Calculated properties

MgZn2S3 (Imm2), sulfur vacancy, 4d site at (0, 0.17, 0.26) by DFT-HSE06 → charge-state transition level (0/2+) referenced to the VBM 1.93 eV, charge-state transition level (0/2+) under the CBM 1.76 eV, charge-state transition level (-/0) referenced to the VBM 3.34 eV, charge-state transition level (-/0) under the CBM 0.35 eV, charge-state transition level (2-/-) referenced to the VBM 3.56 eV, charge-state transition level (2-/-) under the CBM 0.13 eV